Calculated properties

CaSiF6 [Fm-3m] by SevenNet-0 (machine-learned potential) -> polycrystalline shear modulus in the Voigt-Reuss-Hill approximation 25.34 GPa, Young's modulus (Voigt–Reuss–Hill average) 66.72 GPa, second-order elastic constant C11 149.9 GPa, second-order elastic constant C12 16.05 GPa, second-order elastic constant C44 11.40 GPa, ν (Hill average) 0.317
Y2AuCu3 [P4mm] by r2SCAN meta-GGA -> V/N 18 A^3/atom
GaAl3P2Sb2 [R3m], shear strain of +3.6% between the [11-20] and [1-100] directions by DFT (PBEsol) (remark: doubtful: differences from other cells or methods may come from unequal k-meshes, smearings or other settings) -> softest optical mode frequency at q = 0 (negative if unstable) 39.98 1/cm
MgZnPb2Br8 [C2/m], uniaxial strain ∥ [010]: -1.5% by HSE06+D3(BJ) -> theoretical bandgap energy 3.3 eV
CaMnSi2O6 [R-3] by DFT (PBEsol) -> Debye temperature (elastic) 455.9 K
Na2InYI6 [R3] by DFT (PBEsol) -> theoretical direct band gap 2.432 eV
RuCu2 [Immm] by MS1 -> near-Fermi-level density of states (DOS, window half-width ≈ 0.2 eV) 1.030 states/eV per atom, average electron speed at the Fermi level 3.656 10⁵ m/s
Ca2Au3Si [R-3m], fixed Ca2Pd3Si cell by HSE06 hybrid DFT -> near-Fermi-level density of states (DOS, window half-width ≈ 0.2 eV) 0.326 states/eV per atom
Hg3Ga3TeSe2I3 [P31m] by PBEsol+D4 -> bulk modulus K 27 GPa
HgCu2SiS2Se2 [Fmm2] by mBJ -> electron effective mass m* 0.21 m_0
Ti4MoWAl6 [C2/m] by DFT (PBEsol) -> Debye temperature (elastic) 473.4 K
Ba2AlTaO6 [Fm-3m] by DFT (PBEsol) -> softest optical mode frequency at q = 0 (negative if unstable) 135.2 1/cm, mean electronic dielectric constant ε∞ 4.715, isotropic average of the lattice thermal conductivity tensor at room temperature 8.926 W/(m K), direction-averaged lattice contribution to the thermal conductivity at room temperature with every element isotopically pure 8.961 W/(m K), n∞ (orientational average) 2.171, refractive index difference ne − no 0.000